Calculated properties

crystal; space group; case; method; remark; result
In2ZnGeN4(100) surface; I-42m, #121; 4.8 Å thin film; DFT-r2SCAN; -; surface energy γ 2.56 J/m2
Zn3Au4Ti; P4/mmm, #123; point defect Ni_Au, 1 out of 16; DFT-r2SCAN; -; DOS near EF (about ±0.4 eV) 0.475 states/eV per atom
Zn3MgSe3Te(11-20) surface; R3m, #160; 10.3 Å thin film; DFT-PBEsol; -; EA 3.74 eV
WV; Pm-3m, #221; neutral point defect B_i, supercell of 32 atoms, under tungsten-rich conditions; DFT-HSE06; doubtful: it includes the strain energy of another functional's geometry; formation enthalpy 0.55 eV
VCl3; R-3; sheet, 2 layers; rev-vdW-DF2; -; work function Φ 5.99 eV
Ti2TaO6(11-20) surface; P-31m, #162; 7.4 Å thin film; DFT-r2SCAN; -; "mean nearest-neighbour (NN) spacing 1.902 angstrom; separation of the film's two opposite outermost atomic planes 7.048 angstrom; closest atom–atom distance 1.836 angstrom"
Ga8Se3S5; P3m1; -; DD-r2SCANH; -; "calculated width of the largest electronic gap close to EF 2.623 eV; calculated HOMO-LUMO energy gap ΔEHL 2.623 eV"
CoMo6Ti; C2/m, #12; neutral point defect Ti_Mo (next to 3 Co, 10 Mo and 1 Ti), 24-atom supercell, referenced to the pure elements; DFT-r2SCAN; -; formation enthalpy -0.76 eV
SnCo3Ta2; -; (10-10) slab, roughly 13 angstroms thick, using the ordered phase's crystallographic axes; vdW-DF3-opt2; -; DOS near EF (about ±0.2 eV) 1.282 states/eV per atom
TlFrCl3; -; (110) slab, roughly 8 Å in thickness, outermost Cl sites occupied by I; HSEsol; -; EA 4.75 eV
NiCu3Co; Cm, #8; -; r2SCAN+rVV10; -; formation energy 0.10 eV atom⁻¹
Al5AuRu4(110) surface; P4/mmm, #123; 4.3 Å thin film; DFT-r2SCAN; -; "mean nearest-neighbour (NN) spacing 2.526 angstrom; separation of the film's two opposite outermost atomic planes 2.652 angstrom; closest atom–atom distance 2.505 angstrom"
MoW2Nb3; P4mm, #99; -; DFT-PBEsol; -; "C33 389.4 GPa; C44 73.75 GPa; isotropic Poisson ratio (VRH) 0.331; longitudinal sound velocity vl (polycrystalline) 5.387 km/s; polycrystalline transverse sound velocity 2.705 km/s; Debye temperature derived from elastic moduli 355.4 K"
Ga2AuIrLa; P4/nmm, #129; -; DFT-r2SCAN; -; DOS near EF (about ±0.2 eV) 0.654 states/eV per atom
CuHfGe2; P4/nmm, #129; -; AM05; -; DOS near EF (about ±0.4 eV) 0.361 states/eV per atom
ScYAsTe(11-20) surface; R3m, #160; 10.0 Å thin film; DFT (LDA); -; work function Φ 3.76 eV